Computed values

hybrid DFT (HSE06) run on AgCoF4 (Cmmm, No. 65), (010)-oriented surface, d_slab = 14.5 Å (remark: not the ground state) finished: theoretical bandgap = 2.7 eV
HISS run on Fe2Pt2Pd5 (C2/m), (100) surface, 8.2 Å film finished: theoretical bandgap = 0.0 eV
HSE12 run on CrTiZrN3 (I4mm, No. 107), (110)-oriented surface, d_slab = 6.5 Å finished: theoretical bandgap = 0.0 eV
DFT (LDA) run on YScPd4Sn2 (R-3m, No. 166), (11-20)-oriented surface, d_slab = 4.6 Å finished: theoretical bandgap = 0.0 eV